Calculated properties

[r²SCAN+SOC] Sc6CuTeSe (P-62c): electronic DOS in a window of about ±0.4 eV centered on the Fermi energy = 1.000 states/eV per atom, ΔE relative to the P-6 configuration = 5.225 meV per atom
[DFT (r2SCAN)] TcPdO4 (P21/c), (001)-plane biaxial strain: -1.5%: electronic DOS in a window of about ±0.4 eV centered on the Fermi energy = 0.479 states/eV per atom, E(ε) − E(0) = 4.679 meV per atom, mean in-plane stress (negative in compression) = -4.356 GPa
[hybrid DFT (HSE06)] GeSn8C3 (P3m1): electronic DOS in a window of about ±0.4 eV centered on the Fermi energy = 0.345 states/eV per atom
[mTASK] InV4Cu3O12 (Im-3): electronic DOS in a window of about ±0.4 eV centered on the Fermi energy = 0.318 states/eV per atom, spin polarization near E_F = 97.70 %, largest single-site spin moment (m_max) = 1.321 μB
[DFT (PBEsol)] TiMo3S2Se6 (P3m1): electronic DOS in a window of about ±0.4 eV centered on the Fermi energy = 0.162 states/eV per atom
[DFT (r2SCAN)] Zr3Ni4Ge2Si2 (Immm), (010)-plane biaxial strain: +2%: electronic DOS in a window of about ±0.4 eV centered on the Fermi energy = 0.391 states/eV per atom, E(ε) − E(0) = 11.88 meV per atom, mean in-plane stress (negative in compression) = 6.232 GPa
[DFT (r2SCAN)] Pd9HfPb2 (P-3m1): electronic DOS in a window of about ±0.4 eV centered on the Fermi energy = 0.219 states/eV per atom
[DFT (PBEsol)] Ni2AgPb (P4/mmm): electronic DOS in a window of about ±0.4 eV centered on the Fermi energy = 0.613 states/eV per atom, maximum zone-centre vibrational frequency of the computational cell = 198.8 cm^-1, relative energy E_rel (reference: I4/mmm structure) = 32.56 meV per atom
[AM05] IrRhZnAl (P42/mmc) (remark: doubtful): electronic DOS in a window of about ±0.4 eV centered on the Fermi energy = 0.351 states/eV per atom
[DFT (PBEsol)] In2B4PSb5 (P3m1), +0.75% biaxial strain in the (0001) plane: electronic DOS in a window of about ±0.4 eV centered on the Fermi energy = 0.340 states/eV per atom
[v2-sregTM] V2TiMoS8 (Pmm2): electronic DOS in a window of about ±0.4 eV centered on the Fermi energy = 0.462 states/eV per atom, spin polarization near E_F = 22.60 %, largest single-site spin moment (m_max) = 0.812 μB
[vdW-DF2] ordered VZrSe3.5Te0.5 (Pm): electronic DOS in a window of about ±0.4 eV centered on the Fermi energy = 0.542 states/eV per atom, spin polarization near E_F = 65.20 %, largest single-site spin moment (m_max) = 1.282 μB
[DFT (LDA)] ordered Ta0.5Nb0.5S2 (P-3m1), (0001)-plane biaxial strain: +1%: electronic DOS in a window of about ±0.4 eV centered on the Fermi energy = 0.702 states/eV per atom
[DFT (PBEsol)] SrMgZnSi2 (I-4): electronic DOS in a window of about ±0.4 eV centered on the Fermi energy = 0.280 states/eV per atom, ΔE relative to the I-4m2 configuration = 0.882 meV per atom
[BEEF-vdW] Ti3NbAl8 (Cm), -1% uniaxial strain along [010]: electronic DOS in a window of about ±0.4 eV centered on the Fermi energy = 0.452 states/eV per atom
[HISS+SOC] In4SiS3 (P2/c): electronic DOS in a window of about ±0.4 eV centered on the Fermi energy = 0.196 states/eV per atom